{"formula": "tetragonal BaN2Nb2O4Pb", "sg": "I4mm", "xc": "LAK", "hole mass (harmonic mean over directions) [m_e]": 0.716}
{"formula": "zinc-blende ZnSe", "case": "-3% uniaxial strain along [001]", "xc": "DFT (r2SCAN)", "density [g/cm³]": 5.314, "mean distance to the nearest neighbour [Å]": 2.448, "shortest distance from Zn to its first shell of neighbours [Å]": 2.448, "longest distance from Zn to its first shell of neighbours [Å]": 2.448, "mean transverse strain [%]": 1.144, "lab value": "unstrained ZnSe (F-43m): density = 5.263 g/cm³"}
{"formula": "PdNi4AlP", "sg": "P4/mmm", "xc": "DFT (PBEsol)", "calculated band gap [eV]": 0.00}
{"formula": "monoclinic SSc4Se5", "sg": "C2/m", "xc": "vdW-DF", "density of states within about 0.2 eV of the Fermi level [states/eV per atom]": 0.122}
{"formula": "BeHg4SSe4", "sg": "R3m", "xc": "DFT (PBEsol)", "volume [Å³/atom]": 25.6}
{"formula": "Rb2Mg2H4ClF", "sg": "I4/mmm", "xc": "hybrid DFT (HSE06)", "bulk modulus [GPa]": 40}
{"formula": "trigonal RuTa3W2", "sg": "P3m1", "xc": "MS0", "density of states within about 0.2 eV of the Fermi level [states/eV per atom]": 0.483}
{"formula": "rhombohedral Ge3Sn", "sg": "R3m", "xc": "vdW-DF2", "density of states within about 0.2 eV of the Fermi level [states/eV per atom]": 0.148}
{"formula": "rhombohedral Cd3Hg2S4Se", "sg": "R3m", "case": "+3% biaxial strain in the (0001) plane", "xc": "DFT (PBEsol)", "lowest optical phonon at the zone centre (negative if imaginary) [cm⁻¹]": 21.58}
{"formula": "hexagonal AlMoNi", "sg": "P-6m2", "xc": "hybrid DFT (HSE06)", "remark": "doubtful", "lowest optical phonon at the zone centre (negative if imaginary) [cm⁻¹]": 89.14}
{"formula": "tetragonal BrCs2INa2O", "sg": "I4mm", "xc": "DFT (r2SCAN)", "density [g/cm³]": 3.866, "mean distance to the nearest neighbour [Å]": 2.821, "lattice constant a [Å]": 5.037, "lattice constant c [Å]": 18.10, "mean distance from the Na site to its 2 nearest neighbours [Å]": 2.519}
{"formula": "orthorhombic Cs2LiNaSe4Zn2", "sg": "C222", "xc": "vdW-DF2", "hole mass (harmonic mean over directions) [m_e]": 0.606}